Computed values

A film, in (001) orientation, of InSe (about 9 Å thick) was studied in PBEsol (remark: doubtful), where its work function equals 4.31 eV.

a (010)-oriented Pt₂W surface (#71) (9.9 Å film) was studied in PBEsol, where its work function equals 5.21 eV.

Within HSE06, a (001)-oriented InLa₈Mg₂ surface (#12) (7.6 Å film) is found to have a work function of 2.95 eV.

Within r2SCAN, a (100)-oriented Ag₈Au surface (#139) (8.6 Å film) is found to have a work function of 4.07 eV.

Within OFR2, a (0001)-oriented Mo₂W₂Ta surface (#166) (9.1 Å film) is found to have a work function of 4.04 eV.

a (010)-oriented Ni₃PtCo₂ surface (#38) (5.1 Å film) was studied in HSE06 (remark: doubtful: the run may have ended in a false, metastable or unconverged electronic or spin state), where its work function equals 4.45 eV.

a (110)-oriented Cu₂Au₃Ge surface (#123) (6.6 Å film) was studied in r2SCAN (remark: doubtful), where its work function equals 4.92 eV.

The (001) surface of Pd6Au5Al (Immm) (18.7 Å film) was studied in r2SCAN+SOC, where its work function equals 5.12 eV.

The (100) surface of V9Ir (C2/m) (12.0 Å film) was studied in LDA, where its work function equals 3.53 eV.

Within r2SCAN+rVV10, a nanosheet of SnVTiS₆ (#146) (1 layer) (remark: doubtful) is found to have a work function of 5.92 eV.

a (100)-oriented Ni₇Ir₃ surface (#12) (12.6 Å film) was studied in r2SCAN+rVV10, where its work function equals 4.76 eV.

A film, in (110) orientation, of ZnCu₂Au (about 9 Å thick ({101} on the underlying tetragonal axes)) was studied in LDA, where its work function equals 5.19 eV.

Within PBEsol, a (001)-oriented CrGe₂ surface (#62) (8.2 Å film) is found to have a work function of 4.02 eV.

Within HISS+SOC, a (010)-oriented BiIn surface (#59) (8.5 Å film) is found to have a work function of 4.31 eV.

Within TM, a (100)-oriented Os₂PuSi₂ surface (#139) (4.1 Å film) (remark: doubtful) is found to have a work function of 4.41 eV.

a (100)-oriented ZnBeGe₂As₄ surface (#121) (8.3 Å film) was studied in PBEsol, where its work function equals 4.57 eV.

The (100) surface of YIr2GaSi (P4/nmm) (6.1 Å film) was studied in PBEsol, where its work function equals 4.37 eV.

Within vdW-DF-cx, a (010)-oriented CuSc₃ surface (#62) (13.0 Å film) is found to have a work function of 2.41 eV.

Within PBEsol, a nanosheet of SnW₂Te₄Se₂ (remark: doubtful) is found to have a work function of 4.86 eV.

A neutral In vacancy (site 3 of 6) in a sheet of In6Ga2TeSe7 (32-atom cell) was studied in PBEsol, where its work function equals 5.41 eV.

a (100)-oriented Rh₂Mg₂Sr surface (#127) (3.9 Å film) was studied in HISS (remark: doubtful), where its work function equals 3.10 eV.

Within r2SCAN+rVV10, N substituting for O in a sheet of SnO (12.5% N) is found to have a work function of 5.21 eV.

a (100)-oriented CuRuCaSi₂ surface (#119) (8.0 Å film) was studied in HSE03, where its work function equals 3.91 eV.

Within PBEsol, the (110) surface of CaRhP (I41md) (10.2 Å film) is found to have a work function of 3.81 eV.

Within LDA, Ta substituting for Ti in a sheet of TiS2 (11.1% Ta) is found to have a work function of 5.85 eV.

Within r2SCAN, a (101)-oriented Al₄Ta₂Zr surface (#139) (4.2 Å film) is found to have a work function of 4.54 eV.

A (100) film of AuAg4In (about 13 Å thick (on the ordered crystal's own axes), with Ni for the outermost Ag) was studied in PBEsol, where its work function equals 4.76 eV.

a (112̄0)-oriented NiPdF₂ surface (#166) (7.1 Å film) was studied in PBEsol, where its work function equals 4.48 eV.

a (101̄0)-oriented Ga₄NiRh₂La surface (#166) (3.6 Å film) was studied in r2SCAN, where its work function equals 3.91 eV.

Within PBEsol, the (001) surface of Ti3Nb2 (I4/mmm) (21.8 Å film) is found to have a work function of 3.44 eV.

Within r2SCAN+rVV10, a (001)-oriented Ni₂Mn surface (#141) (10.8 Å film) is found to have a work function of 4.63 eV.

Within r2SCAN, a (110)-oriented AlLa₂Mg surface (#123) (10.7 Å film) (remark: doubtful: the cells may differ in a second way, such as a distortion that only some of them made, so their differences needn't come from the stated change) is found to have a work function of 2.95 eV.